Simulation summary

HSE predicts that H interstitial near the interface of SiO₂ and Si₀.₇₅Ge₀.₂₅(110) strained to Si (8.5 Å into the Si0.75Ge0.25 from interface 2, bonded to 2 Si at charge +1, bonded to 1 Si at charge -1) (remark: one site in one model; a metastable level; this method missed its lab check; includes rebonding) has a vertical level above valence band of Si0.75Ge0.25 (charge +1 to 0) of 0.91 eV, a relaxation energy after the vertical transition (charge +1 to 0) of 0.20 eV and a mass-weighted displacement ΔQ between the charge states (+1/0) of 4.6 amu^½ Å.